First-principles data

We ran HSE06 on InSnO3 (space group #162) (biaxial ε∥ = -2.4%, (0001) plane) and found that its theoretical band gap is 2.39 eV.
We ran r2SCAN+SOC on Hf5ZrC2P2 (space group #38) (ε_biax = +3% in the (100) plane, all other strains zero) and found that its theoretical band gap is 0.00 eV.